Simulation summary

We ran MACE-MPA-0 (machine-learned potential) on the YRh$_2$Sn(100) surface (No. 139) (6.7 Å thick) (remark: doubtful) and found that its E$_{surf}$ is 1.01 J m-2.
When the FeCu$_2$Al$_4$(11-20) surface (No. 166) (10.2 Å thick) is calculated with PBEsol+DMFT, the theoretical band gap is 0.00 eV.
We ran PET-OMAD-S (machine-learned potential) on a S dopant on a N site (site 1 of 4) in TiNbW₄N₆ (Pmm2, #25) (substituted fraction x = 1/12) and found that its substitution energy is 2.21 eV.
We ran vdW-DF3-opt1 on Hf$_3$Zr$_3$TaN$_8$ (No. 166) and found that its density of states within about 0.4 eV of the Fermi energy is 0.290 states/eV per atom.
When a neutral Al vacancy (VAl) in Ti$_2$CuAl$_3$ (No. 194) (36-site supercell, all Δμ = 0 relative to the elemental phases) is calculated with MACE-MPA-0 (machine-learned potential), the formation energy is 1.92 eV.
We ran MS-PBEl on a neutral Hg vacancy (VHg) in HgMnF$_6$ (No. 148) (periodic cell with 32 atoms) and found that its theoretical largest gap near E$_F$ is 1.966 eV and its theoretical occupied-unoccupied gap is 0.000 eV.
When HfTiTe$_4$ (No. 74) is calculated with r2SCAN+SOC, the density of states within about 0.4 eV of the Fermi energy is 0.369 states/eV per atom.
When the (110) surface of Y3Cu (P4/mmm) (7.3 Å film) is calculated with r2SCAN+SOC, the density of states within about 0.2 eV of the Fermi energy is 1.633 states/eV per atom.
We ran r2SCAN meta-GGA on CuSbTe (No. 62) and found that its B$_0$ is 52 GPa.
We ran r2SCAN+rVV10 on Ta-site Bi (BiTa) (site 1 of 2) in Ta$_2$CrSe$_4$Te$_2$ (No. 156) (1 out of 8) (remark: doubtful: the cells may be in different spin or electronic states, so their differences needn't come from the stated change) and found that its density of states within about 0.4 eV of the Fermi energy is 0.460 states/eV per atom, its degree of spin polarisation around E$_F$ is 18.32 % and its net spin magnetisation per cell is 10.52 μB.
We ran r2SCAN meta-GGA on Mn-site Zn (ZnMn) in MgMnPt$_2$ (No. 123) (1 out of 8) (remark: not the ground state) and found that its density of states within about 0.4 eV of the Fermi energy is 0.235 states/eV per atom, its degree of spin polarisation around E$_F$ is -21.90 %, its net spin magnetisation per cell is 32.34 μB and its largest atomic spin magnetic moment is 4.109 μB.
We ran DFT (PBEsol) on the YCuS$_2$(001) surface (No. 19) (12.4 Å thick) and found that its CBM depth below vacuum is 4.42 eV.
We ran HISS on a neutral O vacancy (VO) (next to 2 Cd, 1 Mg and 1 Zn) in Mg$_2$CdZnO$_4$ (No. 8) (periodic cell with 32 atoms) and found that its theoretical largest gap near E$_F$ is 2.474 eV and its theoretical occupied-unoccupied gap is 2.474 eV.
We ran DFT (PBEsol) on Zn substituting for Sn in Pd9Sn2Bi (P4/mmm) (1 in 4) (remark: doubtful: the average over energy may be far from the value at the Fermi level itself, and can even change the other way) and found that its density of states within about 0.4 eV of the Fermi energy is 0.453 states/eV per atom.
We ran optB86b-vdW on Y$_4$ScAs$_5$ (No. 87) and found that its density of states within about 0.4 eV of the Fermi energy is 0.126 states/eV per atom.
We ran HSE06 hybrid DFT on the Ga$_4$GeSb$_2$Te(100) surface (No. 121) (12.1 Å thick) and found that its average nearest-neighbor distance ⟨d$_{NN}$⟩ is 2.516 Å, its film thickness (nucleus to nucleus) is 10.03 Å and its minimum interatomic distance is 2.400 Å.